- Ag$_{4}$SbS$_{4}$ [Cmcm]: r2SCAN colour CIELAB (L*) 58, colour CIELAB (a*) 0.00, colour CIELAB (b*) -5, colour CIELAB (C*) 5
- BaPd2As [I41/amd]: r2SCAN+rVV10 reflectance (450 nm) 38 %, reflectance (550 nm) 39 %, reflectance (633 nm) 39 %, reflectance (650 nm) 38 %
- Co$_{4}$Ni$_{3}$ [P6$_{3}$/m]: r2SCAN states at the Fermi level 0.73 per eV per atom
- CuSeO$_{4}$·5H$_{2}$O [P-1]: r2SCAN+rVV10 shear modulus 15.8 GPa, Young's modulus 41.6 GPa, Poisson ratio 0.32, density 2.70 g/cm³, hydrostatic bulk modulus 36.3 GPa, universal anisotropy index 0.70; vs experiment: density 2.559 g/cm³ (triclinic)